| formula | symmetry | case | method | remark | result |
|---|---|---|---|---|---|
| AgCu5 | Amm2 | - | EAM (force field) | - | K_0 134 GPa |
| Yb3Co | Pnma | (100) surface plane, film thickness 3.6 Å | DFT (r2SCAN) | - | ⟨d_NN⟩ 2.863 angstrom; film thickness measured between the outermost atomic centers 3.297 angstrom; min. internuclear distance 2.797 angstrom |
| CaB2C2 | I4/mcm | - | DFT (r2SCAN) | - | K_0 142 GPa |
| TiGeO4 | P21212 | - | WC | - | calculated widest gap in the density of states around E_F 2.031 eV; calculated HOMO-LUMO gap 2.031 eV |
| MnFe4PtNi2 | Cm | (010) surface, 5.4 Å film | hybrid DFT (HSE06) | - | DOS near E_F (about ±0.2 eV) 0.212 states/eV per atom; spin polarisation near the Fermi level 5.42 %; maximum site-projected spin moment 4.325 μ_B |
| Y3Pt2Au3 | P31m | neutral Pt-on-Au antisite (Pt_Au), 24-atom host supercell | DFT (PBEsol) | - | DOS near E_F (about ±0.4 eV) 0.543 states/eV per atom |
| Li2AgAsSe4 | I-42m | - | vdW-DF-C09 | - | ΔE_f -0.45 eV per atom |
| RhMnNi2Se8 | C2/m | - | DFT (PBEsol) | not the ground state; doubtful: it includes the strain energy of another functional's geometry | ΔE_f -0.34 eV per atom |
| Ti2Pd3Ag | P4/mmm | (110) surface plane, film thickness 8.0 Å | hybrid DFT (HSE06) | - | calculated energy band gap 0.00 eV |
| Cr3Ta2NbC6 | P3m1 | Cl substitutional on C (Cl_C) (site 5 of 6), on 1 of 24 sublattice sites | DFT (PBEsol) | - | unit-cell edge length a 3.087 angstrom; c 14.44 angstrom; mean distance between the dopant and its 6 nearest neighbours 2.439 angstrom; volumetric strain based on volume per atom 2.268 % |
| Zn4PS2Cl | I4/mmm | - | DFT (r2SCAN) | - | ΔE_f -0.53 eV per atom |
| ZrTaV2Ge2 | P4mm | - | DFT (r2SCAN) | - | DOS near E_F (about ±0.4 eV) 0.446 states/eV per atom |